Computed values

DFT-PBEsol run on tetragonal TiVRu (space group I4mm, #107), titanium-site niobium, substitution level 1/9 finished: substitution energy = 0.57 eV